Computed values

trigonal VNbN2 (vanadium niobium nitride) in P3m1, #156 by PBE → a 3.106 angstrom, unit-cell parameter c 5.727 angstrom, density ρ 5.962 g/cm^3, average nearest-neighbor distance 1.908 angstrom, min. Nb–1NN distance 2.019 angstrom, distance from Nb to its farthest first-shell neighbor 2.122 angstrom
monoclinic ordered Sc0.625Al0.375N in Pm, #6 by PBE → a 5.360 angstrom, lattice constant b 3.090 angstrom, unit-cell parameter c 10.21 angstrom, density ρ 4.163 g/cm^3, average nearest-neighbor distance 2.138 angstrom, interaxial angle β in the conventional cell 99.92 deg
Zr2TiPdSi4 in Pm, +2.4% biaxial strain in the (010) plane by r2SCAN → a 5.157 angstrom, lattice constant b 3.635 angstrom, unit-cell parameter c 7.383 angstrom, density ρ 5.388 g/cm^3, average nearest-neighbor distance 2.516 angstrom, min. Zr–1NN distance 2.693 angstrom
rhombohedral AlB5N6 in R32, #155, +1.6% uniaxial strain along [11-20] by PBE+D3(BJ) → a 4.528 angstrom, unit-cell parameter c 19.29 angstrom, density ρ 2.377 g/cm^3, average nearest-neighbor distance 1.490 angstrom, min. B–1NN distance 1.415 angstrom, distance from B to its farthest first-shell neighbor 1.532 angstrom